{"compound": "AlGaS5", "space_group": "I-4", "method": "GGA-PBEsol", "remark": "doubtful: two programs disagree under PBEsol", "static εr": 34}
{"compound": "K3AlP2", "space_group": "Ibam", "system": "+1.6% biaxial strain in the (001) plane", "method": "r²SCAN", "remark": "doubtful", "static εr": 10}
{"compound": "K2SiCl6", "space_group": "Fm-3m", "system": "at the lattice parameters of Rb2SiCl6", "method": "GGA-PBEsol", "static εr": 10}
{"compound": "In2Ga2AlP5", "space_group": "Imm2", "method": "GGA-PBEsol", "static εr": 13}